We ran HSE06-D3(BJ)//r2SCAN+rVV10 on the reaction O-H* + Ru(tmm)(CO)3 → O-Ru(CO)3(tmm·H)* (Ru(tmm)(CO)3 = tricarbonyl(trimethylenemethane)ruthenium) at a full inhibitor layer of bis(dimethylamino)dimethylsilane (bound by SiMe2(NMe2)2 + H* → SiC4H12N* + C2H7N; 1.4 per nm²) on Cu2O(100) model of the Cu native oxide, with 5.6 bridging OH sites per nm² (1.43 nm² cell) (remark: not checked against measurements) and found that its transition-state energy (relative to the separated reactants) is 0.97 eV, its activation barrier (from the adsorbed state) is 1.68 eV, its shift of the transition-state energy by the inhibitor (inhibited less uninhibited surface, each at its best site) is 0.66 eV and its reaction energy (from the separated reactants to the adsorbed products) is 0.46 eV.

When the reaction CO2* → CO* + O* on Mo(110) precovered with 10.7 CO per nm² (1.12 nm² cell) is calculated with r2SCAN+rVV10//rev-vdW-DF2 (remark: the same calculation in rev-vdW-DF2 missed its lab check on clean surfaces' barriers; any barrier to entering the layer is left out; the saddle is mainly another motion than the bond's breaking; the top lies below the separated reactants or products), the energy of the transition state relative to the gas-phase reactant is -0.17 eV.

When a Sb-for-Si substitution in alpha-quartz SiO2 (charge 0, spin 1/2, about C1 symmetry, nucleus: O with 1 Si at 1.63 Å and 1 Sb at 1.99 Å, 1.99 Å from the atom with the most spin) is calculated with DD-PBE0 on HSE06 geometries, the isotropic ¹⁷O hyperfine coupling a is -101 MHz, the axial ¹⁷O hyperfine coupling b (A∥ = a + 2b) is -44.3 MHz and the net spin on the atom (in its Voronoi cell) is 0.246 electrons.

We ran PBEsol on wurtzite-type Al0.75Sc0.25N with indium substituted on 8.33% of the cation sites (stress-free, one quasi-random Al32Sc12In4N48 cell, single domain) (remark: the same calculation in r2SCAN+rVV10 missed its lab check) and found that its piezoelectric constant d33 is 15.9 pm/V, its piezoelectric constant d31 is -6.1 pm/V, its piezoelectric constant d15 is -3.5 pm/V and its piezoelectric constant d33,f of a clamped film (along c) is 9.30 pm/V.

We ran transition-state theory on PBE0-D3(BJ) on the gas-phase reaction ZrCp(OtBu)3 → ZrCp(OH)(OtBu)2 + Me2C=CH2 (remark: not checked against measurements) and found that its log10 of the high-pressure rate constant in s⁻¹ (200 °C) is -14.3, its log10 of the high-pressure rate constant in s⁻¹ (300 °C) is -9.5 and its log10 of the high-pressure rate constant in s⁻¹ (400 °C) is -6.2.

We ran r2SCAN+rVV10 on rev-vdW-DF2 geometries on an ordered monolayer of the carboxylic acid C5H10O2 (R-COOH → RCOO* + H*, R = butyl, H* on a surface anion) on bare (101) surface of anatase TiO2 (3.45 molecules per nm², 2 per cell) (remark: not checked against measurements) and found that its reaction energy per molecule (from the uncoated surface and the gas, negative if favourable) is -1.72 eV.

When Ru(10-11): cyclo[C(CHCH3)CHCHCHCHCH]* → cyclo[C(CHCH2)CHCHCHCHCH]* + H* is calculated with rev-vdW-DF2 (remark: not checked against measurements), the reaction energy (each species adsorbed separately) is -0.55 eV.

When ZrPtAl (space group P-62m) (r2SCAN structure) is calculated with LAK + Boltzmann transport with a constant mean free path (remark: not checked against measurements), the transverse orbital magnetoresistance Δρ/ρ (averaged over three axes, with field times mean free path at 100 T nm) is 1.0 %, the transverse orbital magnetoresistance Δρ/ρ (averaged over three axes, with field times mean free path at 1000 T nm) is 30 %, the longitudinal orbital magnetoresistance Δρ/ρ (averaged over three axes, with field times mean free path at 100 T nm) is 0.39 % and the longitudinal orbital magnetoresistance Δρ/ρ (averaged over three axes, with field times mean free path at 1000 T nm) is 11 %.

We ran r2SCAN + T-matrix and Boltzmann transport on an Al-for-B substitution in zincblende BP (neutral, 1e20 defects/cm³) (remark: this method missed its lab check) and found that its reduction of the lattice thermal conductivity at 300 K is 52 % and its added thermal resistivity at 300 K is 2.3 m K/kW.

We ran PBEsol ΔSCF on r2SCAN+rVV10 geometries on a B atom (bonded to 3 C, and to Si of the surface) of intact adsorbed BMe3 on bare Si(100), with buckled dimers (p(2×2)) (coverage 0.85 per nm²) (remark: not checked against measurements; at best metastable, as a reacted form is lower) and found that its core-level B 1s binding-energy shift (relative to B bonded to 3 C in gaseous BMe3) is -3.79 eV.

When gaseous TiCl⁺ (triplet, cation of: titanium monochloride) is calculated with ωB97X-D3(BJ), the Hirshfeld charge on the Ti atom is 1.11 e, the Hirshfeld charge on the Cl atom is -0.11 e, the Hirshfeld spin population on the Ti atom is 1.96 and the Hirshfeld spin population on the Cl atom is 0.04.

When a Zn atom (bonded to 4 O; 3.12 Å from the defect) at an O vacancy holding one H (charge -1; as H on metal; the missing O was bonded to 1 In, 1 Ga and 2 Zn; nearest metals In at 1.7 Å, In at 2.1 Å, Zn at 2.2 Å, Ga at 2.7 Å and Zn at 3.2 Å) in amorphous phase of In-Ga-Zn-O with 1:1:2 cation stoichiometry is calculated with LAK on r2SCAN geometries (remark: such values missed their lab check; a learned potential made the glass; metals trap two of the electrons, and in HSE06 such forms are almost never as stable as charge +1; includes a lasting rearrangement of the glass), the quadrupole coupling C_Q of ⁶⁷Zn is -16.2 MHz.

We ran r2SCAN+rVV10//rev-vdW-DF2 on the reaction Hf(CH3NCH2)(N(CH3)2)* → Hf(N(CH3)2)* + CH3NCH2* on Si-terminated HfSi(210) (axes b < c < a) (remark: the same calculation in rev-vdW-DF2 missed its lab check) and found that its activation barrier from the adsorbed reactant is 1.91 eV.

We ran B2GP-PLYP-D3(BJ)//ωB97X-D3(BJ) on electron-impact dissociative attachment of IrOF gas forming IrO and F⁻ (remark: not checked against measurements; a ground state's spin is unsure) and found that its thermochemical threshold energy at 0 K is 2.00 eV.

When the band of the antisymmetric Hf-O stretch of O bonded to two Al and Hf (mixed with the skeletal bend at Al bonded to six O; one mode per cell) at the reacting site after the step O-H* + O-HfCl3* → (O)2HfCl2* + HCl (earlier: HfCl4 binds at O-H and loses Cl as HCl) on hydroxylated α-Al2O3(0001) (15.3 bridging OH/nm²) (1.4 nm² cell) is calculated with rev-vdW-DF2 (remark: not checked against measurements; the product may have lower forms; less sure, as it couples to atoms that were held), the infrared intensity (per cell, field normal to the surface) is 21 km/mol.

We ran transition-state theory on r2SCAN+rVV10 on the reaction [CH3S]* + Ru(tmm)(CO)3 → [CH3S]Ru(tmm)(CO)2* + CO (Ru(tmm)(CO)3 = tricarbonyl(trimethylenemethane)ruthenium) at a full inhibitor layer of methanethiol (bound by MeSH → CH3S* + ½ H2; 6.1 per nm²), less one molecule per cell, on bare copper(111) (1.48 nm² cell, gas at 10 Pa) (remark: not checked against measurements; an unconfirmed saddle; the separated products may be too high; with estimated vibrations) and found that its log10 of the net rate per site in s⁻¹, ignoring competing reactions (150 °C) is -10.3, its log10 of the net rate per site in s⁻¹, ignoring competing reactions (250 °C) is -8.4 and its log10 of the net rate per site in s⁻¹, ignoring competing reactions (350 °C) is -7.2.

We ran PBEsol on r2SCAN+rVV10 geometries on perovskite SrTiO3 with 1 In for Ti and 1 interstitial H in 8 formula units (lowest arrangement found, stress-free, space group P1, pseudocubic axes a ≤ b ≤ c) (remark: not checked against measurements) and found that its mean Born effective charge of H along a is 1.33 e, its mean Born effective charge of H along b is 0.30 e and its mean Born effective charge of H along c is 0.29 e.

We ran r2SCAN+rVV10 on rescaled PBEsol geometries on the step along [010] on the Al-ended (100) surface of cubic NiAl (space group Pm-3m) (unreconstructed, one layer high, from the vicinal (501) surface with terraces 14.3 Å wide, lowest-energy edge termination in PBEsol at midway chemical potentials, whose least coordinated atom is Al with 8 neighbours, with 0.5 fewer Al atoms per period than the crystal and its terraces would have) (remark: such dipoles came out smaller than the few measured ones) and found that its step dipole moment per period (positive if it lowers the work function) is -0.164 D.

When an In atom (bonded to 5 O; 2.55 Å from the defect) at interstitial H (charge +1; as a hydroxyl; nearest metals Zn at 2.5 Å, In at 2.6 Å, Ga at 2.6 Å, Zn at 2.6 Å and Zn at 2.8 Å) in InGaZnO4 (amorphous, low density, 4.75 g/cm³) is calculated with r²SCAN (remark: such values missed their lab check, which had only other elements; a learned potential made the glass; includes a lasting rearrangement of the glass), the quadrupole coupling C_Q of ¹¹⁵In is 177 MHz and the field-gradient asymmetry η is 0.88.

When a-SiO2 with one OH per six Si and one extra In atom (charge +1, mean over cells) is calculated with PBEsol on r2SCAN geometries (remark: not checked against measurements; the glass is a bond-switching model), the barrier to migrate 10 Å from its lowest site is 0.91 eV.

We ran HSE06 on F on O's site next to interstitial H in Si2N2O (space group Cmc21) (charge -1, spin 1/2, about Cs symmetry) (remark: this charge is never the stable one) and found that its net spin on all the F atoms is 0.07 electrons, its net spin on all the H atoms is 0.19 electrons, its net spin on all the N atoms is 0.17 electrons, its net spin on all the O atoms is 0.04 electrons and its net spin on all the Si atoms is 0.53 electrons.

We ran HSE06 (partly with r2SCAN force constants) + T-matrix and Boltzmann transport on a P-for-N substitution in cubic BN (space group F-43m) (neutral, 1e20 defects/cm³) (remark: the same calculation in r2SCAN missed its lab check) and found that its mean phonon-defect scattering rate from the force-constant change alone (3 THz) is 0.018 ns⁻¹, its mean phonon-defect scattering rate from the force-constant change alone (4 THz) is 0.058 ns⁻¹, its mean phonon-defect scattering rate from the force-constant change alone (6 THz) is 0.34 ns⁻¹, its mean phonon-defect scattering rate from the force-constant change alone (8 THz) is 1.3 ns⁻¹, its mean phonon-defect scattering rate from the force-constant change alone (12 THz) is 8.6 ns⁻¹ and its mean phonon-defect scattering rate from the force-constant change alone (16 THz) is 50 ns⁻¹.

When a Zn atom (bonded to 5 O; 3.98 Å from the defect) at an O vacancy holding one H (charge +1; as H on metal; the missing O was bonded to 1 In and 4 Zn; nearest metals Zn at 1.8 Å, Zn at 2.2 Å, In at 2.2 Å, Zn at 2.6 Å and Zn at 2.7 Å) in a-In-Zn-O (cation ratio In:Zn = 1:5) is calculated with HSE06 on r2SCAN geometries (remark: such values missed their lab check; a learned potential made the glass), the quadrupole coupling C_Q of ⁶⁷Zn is 11.6 MHz.

We ran r²SCAN on an In atom (bonded to 4 O and 1 H; to 6 O without the defect; 1.74 Å from the defect) at interstitial H (charge -1; as H on metal; nearest metals Zn at 1.7 Å, In at 1.7 Å, Zn at 2.5 Å, In at 3.1 Å and In at 3.3 Å) in amorphous phase of In-Ga-Zn-O with 5:1:3 cation stoichiometry (remark: not checked against measurements; a learned potential made the glass; usually not the lowest form at this charge; without the cell's charged background, about 0.2 eV higher per unit of positive charge; with the core hole its sign may differ) and found that its initial-state In 1s binding-energy shift (relative to its element's mean in the defect-free film) is 0.00 eV and its initial-state In 1s binding-energy shift (relative to the same atom without the defect) is -0.35 eV.